DFT results

Co cluster with 2 atoms on H-covered Si(111), at one H per top Si atom (lowest form found, including any reaction with the surface) was studied in r²SCAN+rVV10 (remark: this method missed its lab check; an atom lies within the surface; the lowest form lies wholly beneath the top layer; it reacts with the surface, and a lower structure may well be missing), where its energy released per atom when isolated adatoms aggregate into the cluster (positive if exothermic) equals 0.19 eV.

a 6-atom Pd cluster on the β-Si<sub>3</sub>N<sub>4</sub>(10-10) surface terminated by 4.5 NH<sub>2</sub> and 4.5 NH per nm² (lowest form found, unreacted with the surface) was studied in r²SCAN+rVV10 (remark: this method missed its lab check; may include a change of the surface itself; an atom lies within the surface), where its energy released per atom when isolated adatoms aggregate into the cluster (positive if exothermic) equals 0.96 eV and its adatom detachment energy (one atom, final state an isolated adatom) equals 1.15 eV.

Within PBEsol, a supported Fe_3 cluster on bare GaAs(110) (lowest form found, unreacted with the surface) (remark: the same calculation in r2SCAN+rVV10 missed its lab check; rests on an intact structure that is metastable against reacting with the surface; its magnetic state differs between methods) is found to have an energy released per atom when isolated adatoms aggregate into the cluster (positive if exothermic) of 0.81 eV, an energy per atom relative to the bulk metal of 1.34 eV and a cluster binding energy per atom with respect to atoms in vacuum (> 0 if bound) of 4.32 eV.

Within RPBE, a 6-atom Mn cluster on TiN(111), with a full layer of O in the places of the next N (lowest form found, unreacted with the surface) (remark: the same calculation in r2SCAN+rVV10 missed its lab check; a larger cell may hold a lower, longer shape; an idealized termination) is found to have an energy released per atom when isolated adatoms aggregate into the cluster (positive if exothermic) of -0.10 eV, an adatom detachment energy (one atom, final state an isolated adatom) of -0.06 eV, a cluster binding energy per atom with respect to atoms in vacuum (> 0 if bound) of 1.97 eV, an energy to split into supported clusters of 4 and 2 atoms of 0.27 eV and an energy to split into supported clusters of 3 and 3 atoms of 0.02 eV.

a 6-atom Sn cluster on a free monolayer of MoS2, with one top S in 16 missing (lowest form found, unreacted with the surface) was studied in rev-vdW-DF2 (remark: the same calculation in r2SCAN+rVV10 missed its lab check; each separated part has a vacancy of its own), where its energy released per atom when isolated adatoms aggregate into the cluster (positive if exothermic) equals -0.36 eV, its adatom detachment energy (one atom, final state an isolated adatom) equals -0.68 eV, its energy to split into supported clusters of 4 and 2 atoms equals 0.07 eV and its energy to split into supported clusters of 3 and 3 atoms equals 0.50 eV.

Mg6 adsorbed on single-layer 1T-PtSe<sub>2</sub> (lowest form found, unreacted with the surface) was studied in rev-vdW-DF2 (remark: the same calculation in r2SCAN+rVV10 missed its lab check; a larger cell may hold a lower, longer shape; rests on an intact structure that is metastable against reacting with the surface), where its energy released per atom when isolated adatoms aggregate into the cluster (positive if exothermic) equals 0.14 eV, its adatom detachment energy (one atom, final state an isolated adatom) equals 0.29 eV, its energy per atom relative to the bulk metal equals 0.42 eV, its cluster binding energy per atom with respect to atoms in vacuum (> 0 if bound) equals 0.95 eV, its energy to split into supported clusters of 4 and 2 atoms equals 0.51 eV and its energy to split into supported clusters of 3 and 3 atoms equals 0.56 eV.

Mg_3 on single-layer MoSe<sub>2</sub> (lowest form found, unreacted with the surface) was studied in PBEsol (remark: the same calculation in r2SCAN+rVV10 missed its lab check), where its energy released per atom when isolated adatoms aggregate into the cluster (positive if exothermic) equals 0.35 eV, its adatom detachment energy (one atom, final state an isolated adatom) equals 0.68 eV, its energy per atom relative to the bulk metal equals 0.93 eV and its cluster binding energy per atom with respect to atoms in vacuum (> 0 if bound) equals 0.78 eV.

Within PBEsol, a 5-atom Pd cluster on Ir(111) (lowest form found, unreacted with the surface) (remark: the same calculation in r2SCAN+rVV10 missed its lab check) is found to have an energy released per atom when isolated adatoms aggregate into the cluster (positive if exothermic) of 0.31 eV, an adatom detachment energy (one atom, final state an isolated adatom) of 0.51 eV, an energy per atom relative to the bulk metal of 0.17 eV, a cluster binding energy per atom with respect to atoms in vacuum (> 0 if bound) of 4.28 eV and an energy to split into supported clusters of 3 and 2 atoms of 0.71 eV.

a supported Sb_2 cluster on bare θ-TaN(0001), Ta-terminated (lowest form found, unreacted with the surface) was studied in PBEsol (remark: the same calculation in r2SCAN+rVV10 missed its lab check), where its energy released per atom when isolated adatoms aggregate into the cluster (positive if exothermic) equals -0.19 eV, its adatom detachment energy (one atom, final state an isolated adatom) equals -0.38 eV and its cluster binding energy per atom with respect to atoms in vacuum (> 0 if bound) equals 5.11 eV.

a supported aluminum cluster of 5 atoms on uncovered CoSi<sub>2</sub>(111) (Si-Co-Si trilayer-terminated) (lowest form found, unreacted with the surface) was studied in RPBE (remark: the same calculation in r2SCAN+rVV10 missed its lab check; the flat form isn't level), where its energy released per atom when isolated adatoms aggregate into the cluster (positive if exothermic) equals -0.46 eV, its adatom detachment energy (one atom, final state an isolated adatom) equals -1.12 eV, its energy per atom relative to the bulk metal equals -0.19 eV, its cluster binding energy per atom with respect to atoms in vacuum (> 0 if bound) equals 3.35 eV and its energy to split into supported clusters of 3 and 2 atoms equals 0.13 eV.

Within rev-vdW-DF2, a 5-atom Nb cluster on bare monoclinic HfO2(-111) (lowest form found, unreacted with the surface) (remark: the same calculation in r2SCAN+rVV10 missed its lab check; rests on an intact structure that is metastable against reacting with the surface) is found to have an energy released per atom when isolated adatoms aggregate into the cluster (positive if exothermic) of 2.49 eV and an adatom detachment energy (one atom, final state an isolated adatom) of 3.12 eV.